{"compound": "WNiB₂", "space_group": "No. 62", "method": "DFT-r2SCAN", "stiffness coefficient c44 [GPa]": 232, "stiffness coefficient c55 [GPa]": 121, "stiffness coefficient c66 [GPa]": 205}
{"compound": "Na₂FeGeF₆", "space_group": "No. 1", "method": "r²SCAN+U shifted to the HSE06 gap", "direct absorption onset at α = 1 μm⁻¹ [eV]": 5.01, "computed energy difference ΔE (absorption onset minus band gap) [eV]": 1.13, "direct absorption onset at α = 10 μm⁻¹ [eV]": 5.21, "direct absorption coefficient at 589 nm [per μm]": 0.00, "limiting efficiency of a 0.5-micrometre-thick solar cell based on the direct absorption spectrum [%]": 0.0}
{"compound": "La₂Y₅", "space_group": "No. 15", "method": "DFT-r2SCAN", "magnetization M [μ_B/atom]": 0.00}
{"compound": "Nb₃W₅", "space_group": "No. 229", "method": "DFT-r2SCAN", "Nb 4d contribution to N(E_F) in states per eV per Nb atom": 0.32, "W 5d contribution to N(E_F) in states per eV per W atom": 0.36}
{"compound": "YbPdAuSi2", "space_group": "I-4m2", "method": "DFT-r2SCAN", "electronic DOS at the Fermi energy [per eV per atom]": 0.60}
{"compound": "Ti₅Re₄Ga", "space_group": "No. 123", "method": "DFT-r2SCAN", "unscreened free-carrier plasma energy ħω_p [eV]": 4.92, "minimum principal-axis bare plasma energy ħω_p,min [eV]": 3.07, "first (lowest) plasmon energy [eV]": 14.60, "solar energy absorption of an opaque layer [%]": 43, "luminous transmittance of a 10 nm thick film [%]": 19, "width of the hyperbolic region [eV]": 0.00}
{"compound": "CsKPbCl4", "space_group": "I4mm", "method": "DFT-HSE06", "computed direct gap E_g^dir [eV]": 3.46, "computed SOC-corrected band gap [eV]": 2.55, "computed smallest same-k valence-to-conduction gap with SOC [eV]": 2.55}
{"compound": "Sr₂Au₅Al₅", "space_group": "No. 38", "method": "DFT-r2SCAN", "shear modulus μ [GPa]": 37.8, "modulus of elasticity in tension [GPa]": 98.5, "transverse contraction ratio": 0.30, "density ρ [g cm⁻³]": 8.70, "bulk modulus (K) [GPa]": 82.9, "universal anisotropy factor A_U": 0.19}
{"compound": "Mg₂Au₄Sn", "space_group": "No. 12", "method": "DFT-r2SCAN", "unscreened free-carrier plasma energy ħω_p [eV]": 5.91, "minimum principal-axis bare plasma energy ħω_p,min [eV]": 5.40, "plasmonic FOM (−Re ε/Im ε) at 633 nm": 1.1, "solar energy absorption of an opaque layer [%]": 21, "luminous transmittance of a 10 nm thick film [%]": 19, "width of the hyperbolic region [eV]": 0.00}
{"compound": "Cs₂BaAs₂O₆", "space_group": "No. 12", "method": "r²SCAN + spin-orbit coupling", "hole-band spin splitting [meV]": 0.00, "linear spin-splitting coefficient for holes [eV Å]": 0.00, "conduction-electron spin splitting [meV]": 0.00, "linear spin-splitting coefficient of the conduction band [eV Å]": 0.00}
{"compound": "LaZn₄Ga₂", "space_group": "No. 65", "method": "DFT-r2SCAN", "stiffness coefficient c44 [GPa]": 59.6, "stiffness coefficient c55 [GPa]": 44.6, "stiffness coefficient c66 [GPa]": 48.9}
{"compound": "Mg₄PdPt₂", "space_group": "No. 166", "method": "DFT-r2SCAN", "number of 4d electrons per palladium atom in filled states": 9.6, "mean energy of the filled palladium 4d states measured from the Fermi level [eV]": -2.99, "number of 5d electrons per platinum atom in filled states": 9.5, "mean energy of the filled platinum 5d states measured from the Fermi level [eV]": -3.17}
{"compound": "ZnNi₂IrO₆", "space_group": "No. 146", "method": "r²SCAN+U", "effective valence band density of states (300 K) [cm⁻³]": 2.3e+20, "valence-band separation E_v1 − E_v2 within the VBM spin channel [eV]": 0.00, "separation of the valence-band edges of the two spin channels [eV]": 0.17}
{"compound": "Ti₆MnGe₂", "space_group": "No. 189", "method": "DFT-r2SCAN", "number of 4p electrons per germanium atom in filled states": 3.3, "mean energy of the filled germanium 4p states measured from the Fermi level [eV]": -2.90}
{"compound": "LiFe₂I₆", "space_group": "No. 15", "method": "r²SCAN+U+rVV10", "mean combined spin moment of each Fe atom and the polarization it induces [Bohr magnetons]": 4.5}
{"compound": "Na₂CaNpO₄", "space_group": "No. 10", "method": "r²SCAN+U", "number of 6d electrons per neptunium atom in filled states": 1.5, "occupied Np 6d band center relative to the valence band maximum [eV]": -3.91, "number of 5f electrons per neptunium atom in filled states": 3.8, "occupied Np 5f band center relative to the valence band maximum [eV]": -1.09, "number of 2p electrons per oxygen atom in filled states": 5.0, "occupied O 2p band center relative to the valence band maximum [eV]": -3.09}
{"compound": "ZrV₄W", "space_group": "No. 216", "method": "DFT-r2SCAN", "stiffness coefficient c11 [GPa]": 223, "stiffness coefficient c12 [GPa]": 176, "stiffness coefficient c44 [GPa]": 31.3}
{"compound": "FeVAsO₆", "space_group": "No. 102", "method": "r²SCAN+U", "electron effective mass [mₑ]": 7.10}
{"compound": "GeSbCl", "space_group": "No. 10", "method": "r²SCAN+rVV10 shifted to the HSE06 gap", "computed energy difference ΔE (absorption onset minus band gap) [eV]": 0.22, "direct absorption onset at α = 10 μm⁻¹ [eV]": 2.32, "direct absorption coefficient at 589 nm [per μm]": 3.2, "limiting efficiency of a 0.5-micrometre-thick solar cell based on the direct absorption spectrum [%]": 25.1}
{"compound": "ordered Ba₀.₇₅Sr₀.₂₅SnO₃", "space_group": "No. 47", "method": "DFT-r2SCAN", "pressure coefficient of the band gap dE_g/dP [meV/GPa]": 81.5, "computed derivative of the band gap with respect to ln V [eV]": -13.1, "bulk modulus (K) [GPa]": 160}
{"compound": "Li₃YbSb₂", "space_group": "No. 164", "method": "DFT-r2SCAN", "average QTAIM atomic volume of Li [Å^3]": 3.8, "average QTAIM atomic volume of Yb [Å^3]": 17.8, "average QTAIM atomic volume of Sb [Å^3]": 49.5}
{"compound": "RbK₂Mg₃H₉", "space_group": "No. 166", "method": "DFT-r2SCAN", "ΔE_f [eV atom⁻¹]": -0.33}
{"compound": "Rb₅OIBr₂", "space_group": "No. 71", "method": "r²SCAN+rVV10", "average Bader charge of Rb [e]": 0.80, "average Bader charge of O [e]": -1.51, "average Bader charge of I [e]": -0.83, "average Bader charge of Br [e]": -0.84}
{"compound": "CaY₃Mg₆", "space_group": "No. 11", "method": "DFT-r2SCAN", "stiffness coefficient c11 [GPa]": 79.9, "stiffness coefficient c12 [GPa]": 21.9, "stiffness coefficient c13 [GPa]": 14.5, "stiffness coefficient c22 [GPa]": 82.9, "stiffness coefficient c23 [GPa]": 10.5, "stiffness coefficient c33 [GPa]": 90.3}